DFT results

formula	system	method	remark	ionic polarisation using formal charges [μC cm⁻²]
perovskite-type CaTiO3 with 2 Nb on the Ti sublattice and 1 vacancy on the Ca sublattice per 8 formula units	lowest-energy config. found, stress = 0, SG P1, pseudocubic a ≤ b ≤ c	r2SCAN+rVV10	not checked against measurements; the cell is polar, so this may be a frozen ferroelectric's response; includes local shifts around the defects	14.6
perovskite SrTiO3 with 1 Ba for Sr in 4 formula units	stress-free, space group Pm, pseudocubic axes a ≤ b ≤ c	DFT-PBEsol	not checked against measurements; a lower form of the perovskite cell exists; the cell is polar, so this may be a frozen ferroelectric's response; omits the quantum motion that keeps real SrTiO3 non-polar; includes local shifts around the defects	16.3
TiO2 (rutile phase, 8-f.u. supercell, 5 Ti replaced with Zr)	single quasirandom supercell relaxed to zero stress, Imm2, referred to the ideal rutile cell with a ≤ b	r2SCAN+rVV10	not checked against measurements; the cell is polar, so this may be a frozen ferroelectric's response; undoped rutile TiO2 comes out much too soft; includes local shifts around the defects	11.6
TiO2 (rutile phase, 8-f.u. supercell, 1 Ti replaced with Te)	stress-free, space group Cm, the ideal rutile cell's axes a ≤ b	DFT-PBEsol	not checked against measurements; functionals disagree on whether it's polar; the cell is polar, so this may be a frozen ferroelectric's response; undoped rutile TiO2 comes out much too soft; includes local shifts around the defects	1.6